Calculated properties

DFT-PBEsol predicts that rhenium gallium carbide (Re2GaC) (#187) has a theoretical band gap of 0.0 eV.
HSE06+D3 predicts that C4Br4S3 (#2) ((010) plane strained biaxially by -1.5%) has a theoretical band gap of 2.7 eV.
HSE12 predicts that C13H6S12 (P-1) (at 0.5 GPa) has a theoretical band gap of 2.0 eV.
hybrid DFT (HSE06) predicts that silver lead gallium sulfide (AgPb2GaS4) (#31) has a theoretical band gap of 2.1 eV.